Simulation summary

C diffusion in Mo (bulk) | rev-vdW-DF2 (remark: the same calculation in r2SCAN missed its lab check) | energy of substitutional C relative to the lowest-energy C configuration there: 1.22 eV | energy penalty for interstitial occupancy by C relative to its most stable state there: 0.00 eV
C diffusion along the coincidence interface of Cu(111) with two sheets of graphene, coincidence lattice of 12:13 surface meshes, azimuthal rotation 16.1°, graphene strained by -1.5% and -1.5% | r²SCAN+rVV10 (remark: the same calculation in r2SCAN missed its lab check; an idealized interface) | energy of substitutional C relative to the lowest-energy C configuration there: 0.65 eV | energy penalty for interstitial occupancy by C relative to its most stable state there: 0.00 eV
C diffusion along the coincidence interface of Mo(110) with N-terminated wurtzite AlN(000-1), matched at 6:5 surface cells, rotated by 19.5°, AlN strained by 1.4% and -0.6% | r²SCAN (remark: this method missed its lab check; an idealized interface) | energy of substitutional C relative to the lowest-energy C configuration there: 0.01 eV
C migration along the Σ9 (221)[11̄0] symmetrical tilt grain boundary in fcc Ir | GGA-PBEsol (remark: the same calculation in r2SCAN missed its lab check) | energy of substitutional C relative to the lowest-energy C configuration there: 1.78 eV | energy penalty for interstitial occupancy by C relative to its most stable state there: 0.00 eV